First-principles data

CaCu3S3 (space group R-3), Pb(Ca) defect, 1 in 4
functional: HSE06
density of electronic states g(E) within roughly 0.4 eV on either side of the Fermi level: 0.433 states/eV per atom

Ti5NbC2N4 (space group P3m1), V(Ti)⁰ defect (site 5 of 5), 48-atom cell
functional: SG4
density of electronic states g(E) within roughly 0.4 eV on either side of the Fermi level: 0.323 states/eV per atom

Zr4S2Se5Te (space group P3m1)
functional: r²SCAN
density of electronic states g(E) within roughly 0.4 eV on either side of the Fermi level: 0.167 states/eV per atom

RuNbO4 (space group R-3m), V(Nb)⁰ defect, 24-atom cell
functional: GGA-PBEsol
density of electronic states g(E) within roughly 0.4 eV on either side of the Fermi level: 0.196 states/eV per atom

HfTi3Al2 (space group P-3m1)
functional: r2SCAN+rVV10
density of electronic states g(E) within roughly 0.4 eV on either side of the Fermi level: 0.916 states/eV per atom

La4Bi3Te (space group I4/mmm), Ge(Bi) defect (site 1 of 2), 1 in 12
functional: r²SCAN
density of electronic states g(E) within roughly 0.4 eV on either side of the Fermi level: 0.294 states/eV per atom

Ca4Cu3Al (space group Pmm2), Pt substituting for Cu (site 1 of 3), 1 in 12
functional: r2SCAN+SOC
density of electronic states g(E) within roughly 0.4 eV on either side of the Fermi level: 0.612 states/eV per atom

Nb5WC3 (space group P3m1), Mo substituting for W, 1 in 4
functional: BEEF-vdW
density of electronic states g(E) within roughly 0.4 eV on either side of the Fermi level: 0.453 states/eV per atom

CuFeCoSnGe (space group Pmma)
functional: AM05
density of electronic states g(E) within roughly 0.4 eV on either side of the Fermi level: 0.743 states/eV per atom
spin polarisation of the electronic states near the Fermi level: -18.65 %
maximum atom-resolved spin moment: 1.371 Bohr magnetons

Ca2Rh2As (space group P-1), Bi substituting for As, 1 in 6
functional: r²SCAN
density of electronic states g(E) within roughly 0.4 eV on either side of the Fermi level: 0.346 states/eV per atom

TaNbCN (space group P3m1), B substituting for C, 1 in 9
functional: GGA-PBEsol
density of electronic states g(E) within roughly 0.4 eV on either side of the Fermi level: 0.539 states/eV per atom

NiAs-type SnCu (space group P63/mmc), As(Cu) defect, 25% As
functional: GGA-PBEsol
density of electronic states g(E) within roughly 0.4 eV on either side of the Fermi level: 0.403 states/eV per atom

TiRhAs (space group P31m), W(Ti) defect, 1 in 9
functional: r2SCAN+rVV10
density of electronic states g(E) within roughly 0.4 eV on either side of the Fermi level: 0.556 states/eV per atom

δ-tungsten mononitride, F(N) defect, 5.56% F
functional: r²SCAN
density of electronic states g(E) within roughly 0.4 eV on either side of the Fermi level: 0.427 states/eV per atom

Pt2Sn3 (space group P63/mmc), Re substituting for Sn (6-fold site), 16.7% Re
functional: r²SCAN
density of electronic states g(E) within roughly 0.4 eV on either side of the Fermi level: 0.301 states/eV per atom
spin polarisation of the electronic states near the Fermi level: 25.85 %
total spin moment ms of the cell: 1.695 Bohr magnetons
maximum atom-resolved spin moment: 1.725 Bohr magnetons

Sr2LaCu9 (space group C2/m), Li substituting for Cu (site 3 of 3), 1 in 27
functional: GGA-PBEsol
density of electronic states g(E) within roughly 0.4 eV on either side of the Fermi level: 0.531 states/eV per atom

ZrFe4Au (space group F-43m)
functional: GGA-PBEsol
density of electronic states g(E) within roughly 0.4 eV on either side of the Fermi level: 0.929 states/eV per atom
spin polarisation of the electronic states near the Fermi level: -33.93 %
maximum atom-resolved spin moment: 1.964 Bohr magnetons

Ca2RhPt3Si4 (space group C222), As substituting for Si (site 3 of 3), 1 in 12
functional: HSE06
density of electronic states g(E) within roughly 0.4 eV on either side of the Fermi level: 0.291 states/eV per atom

B19 VPt
functional: r²SCAN
density of electronic states g(E) within roughly 0.4 eV on either side of the Fermi level: 0.978 states/eV per atom

PtAgCu5Al (space group R3m), Mg(Ag) defect, 1 in 4
functional: r²SCAN
density of electronic states g(E) within roughly 0.4 eV on either side of the Fermi level: 0.328 states/eV per atom

Zr4ZnC2Bi (space group P-6m2)
functional: HSEsol
density of electronic states g(E) within roughly 0.4 eV on either side of the Fermi level: 0.442 states/eV per atom

Zr5Ag (space group P4/mmm)
functional: HISS
density of electronic states g(E) within roughly 0.4 eV on either side of the Fermi level: 0.819 states/eV per atom

MgCu9Sn2 (space group C2/m), neutral Cu-on-Sn antisite, 36-atom cell
functional: HSE03
density of electronic states g(E) within roughly 0.4 eV on either side of the Fermi level: 0.304 states/eV per atom

Sc4Co6InGa (space group P-3m1)
functional: HSE06
remark: doubtful: it relaxed to a cell whose proportions differ from the given one's by over 8%
density of electronic states g(E) within roughly 0.4 eV on either side of the Fermi level: 0.440 states/eV per atom
spin polarisation of the electronic states near the Fermi level: -26.45 %
maximum atom-resolved spin moment: 1.979 Bohr magnetons
mixing energy relative to Sc2Co3Ga and Sc2Co3In in the P63/mmc structure: -214.0 meV per atom